Calculated properties

According to HSE06, tetragonal TiNbVBi in I4/mmm (remark: without LO-TO splitting) has a highest Γ-point phonon frequency of 260 1/cm.